When a cobalt atom occupying a hafnium lattice site in zircon-type HfSiO4 (q = -2, S = 3/2, approximate Cs symmetry) is calculated with r2SCAN on HSE06 geometries, the integrated spin density summed over all Co sites is 2.76 electrons, the integrated spin density summed over all Hf sites is 0.01 electrons, the integrated spin density summed over all O sites is 0.22 electrons and the integrated spin density summed over all Si sites is 0.01 electrons.